First-principles data

* ortho-II Ba4Y2Cu6O13, (011) face, top layer Ba, then CuO2 (out of CuO3) and Y and, on the other side, top layer O (out of CuO3), then Cu: r2SCAN meta-GGA mean surface energy 1.16 J/m², mean tensile surface stress averaged over directions 0.8 N/m
* Zr2Te (zirconium telluride) (Pnma), (001) face, top layer Te, then 2 Zr and, on the other side, top layer Te, then Zr: r2SCAN meta-GGA mean surface energy 1.28 J/m², mean tensile surface stress averaged over directions 1.3 N/m